Computed values

Hf2TiN3 [I4/mmm], As in an interstitial position by r²SCAN → Eb of one added As atom -7.08 eV, ΔV_rel(As_i) 23.3 Å3, change in total magnetization of the cell upon insertion of one As atom 0.00 μ_B
D03 TaW3, As in an interstitial position by r²SCAN → Eb of one added As atom -6.85 eV, ΔV_rel(As_i) 25.6 Å3, change in total magnetization of the cell upon insertion of one As atom 0.00 μ_B